Simulation summary

At the harmonic transition-state theory on optB88-vdW//rev-vdW-DF2 level, CH3CCH* → CH3CC* + H* on Mo(110) (remark: the same calculation in rev-vdW-DF2 missed its lab check on barriers) shows a log10 of the forward rate constant in s⁻¹ (200 °C) of 2.7, a log10 of the forward rate constant in s⁻¹ (300 °C) of 4.6, a log10 of the forward rate constant in s⁻¹ (400 °C) of 5.9, a log10 of the backward rate constant in s⁻¹ (300 °C, per site at unit coverages) of 3.4 and a log10 of the reaction probability per collision from the gas (300 °C) of 0.0.
According to harmonic transition-state theory on optB88-vdW//rev-vdW-DF2, cyclo[C(CH2CH3)(SiI3)CHCHCHCH]* dissociation to (EtCp)* and SiI3* over Si-terminated IrSi(011) (indexed with b < a < c) (remark: the same calculation in rev-vdW-DF2 missed its lab check on barriers) has a log10 of the forward rate constant in s⁻¹ (200 °C) of 4.2, a log10 of the forward rate constant in s⁻¹ (300 °C) of 6.0, a log10 of the forward rate constant in s⁻¹ (400 °C) of 7.3, a log10 of the backward rate constant in s⁻¹ (300 °C, per site at unit coverages) of -7.2 and a log10 of the reaction probability per collision from the gas (300 °C) of 0.0.
At the harmonic transition-state theory on optB88-vdW//rev-vdW-DF2 level, the reaction AlH(N(CH3)2)2* → AlH(N(CH3)2)* + N(CH3)2* on Al-terminated γ-TiAl(110) (remark: the same calculation in rev-vdW-DF2 missed its lab check on barriers) shows a log10 of the forward rate constant in s⁻¹ (200 °C) of 3.7, a log10 of the forward rate constant in s⁻¹ (300 °C) of 5.5, a log10 of the forward rate constant in s⁻¹ (400 °C) of 6.8, a log10 of the backward rate constant in s⁻¹ (300 °C, per site at unit coverages) of 7.4 and a log10 of the reaction probability per collision from the gas (300 °C) of 0.0.
At the harmonic transition-state theory on r2SCAN+rVV10//rev-vdW-DF2 level, the ligand-loss step Al(CH3CH(CH2)CH3)3I(ad) → Al(CH3CH(CH2)CH3)2I(ad) + CH3CH(CH2)CH3(ad) on the Al/Sc-terminated Al3Sc(111) slab (remark: the same calculation in rev-vdW-DF2 missed its lab check on barriers; an adsorbate has partly split) shows a log10 of the forward rate constant in s⁻¹ (200 °C) of 7.0, a log10 of the forward rate constant in s⁻¹ (300 °C) of 7.9, a log10 of the forward rate constant in s⁻¹ (400 °C) of 8.5 and a log10 of the backward rate constant in s⁻¹ (300 °C, per site at unit coverages) of 1.6.
At the harmonic transition-state theory on optB88-vdW//rev-vdW-DF2 level, CNH(a) → NH(a) + C(a) on the rhodium (111) surface (remark: the same calculation in rev-vdW-DF2 missed its lab check on barriers) shows a log10 of the forward rate constant in s⁻¹ (200 °C) of -4.6, a log10 of the forward rate constant in s⁻¹ (300 °C) of -1.8, a log10 of the forward rate constant in s⁻¹ (400 °C) of 0.2 and a log10 of the backward rate constant in s⁻¹ (300 °C, per site at unit coverages) of -2.4.
At the harmonic transition-state theory on optB88-vdW//rev-vdW-DF2 level, the reaction CH3C(C)C(C)CH3* → CH3C(C)CCH3* + C* on Ru(0001) (remark: the same calculation in rev-vdW-DF2 missed its lab check on barriers) shows a log10 of the forward rate constant in s⁻¹ (200 °C) of -0.4, a log10 of the forward rate constant in s⁻¹ (300 °C) of 2.0, a log10 of the forward rate constant in s⁻¹ (400 °C) of 3.7 and a log10 of the backward rate constant in s⁻¹ (300 °C, per site at unit coverages) of 4.7.
At the harmonic transition-state theory on r2SCAN+rVV10//rev-vdW-DF2 level, the surface dissociation step CoH(PF2)* + * → Co(PF2)* + H* on Al/Co-terminated CoAl(110) (remark: the same calculation in rev-vdW-DF2 missed its lab check on barriers; the energy of spin polarization is rev-vdW-DF2's; may be too high, as its change with spin is borrowed; the slab's lower magnetic state isn't used) shows a log10 of the forward rate constant in s⁻¹ (200 °C) of 12.4, a log10 of the forward rate constant in s⁻¹ (300 °C) of 12.5, a log10 of the forward rate constant in s⁻¹ (400 °C) of 12.6 and a log10 of the backward rate constant in s⁻¹ (300 °C, per site at unit coverages) of 11.3.
According to harmonic transition-state theory on rev-vdW-DF2, cyclo[CCCH2CH2CCHCH2CH]* → cyclo[CCCH2CHCCHCH2CH]* + H* on Ir(111) (remark: this method missed its lab check on barriers) has a log10 of the forward rate constant in s⁻¹ (200 °C) of 6.7, a log10 of the forward rate constant in s⁻¹ (300 °C) of 7.8, a log10 of the forward rate constant in s⁻¹ (400 °C) of 8.6 and a log10 of the backward rate constant in s⁻¹ (300 °C, per site at unit coverages) of 7.2.